{"compound": "C2Co4CuFeSc2", "space_group": "I4/mmm, no. 139", "method": "DFT (PBEsol)", "remark": "doubtful: the cell and its end members may not have kept one structure", "energy of mixing ΔE_mix (reference states: ScFeCo2C and ScCuCo2C, both in space group P4/mmm) [meV/atom]": -5.960}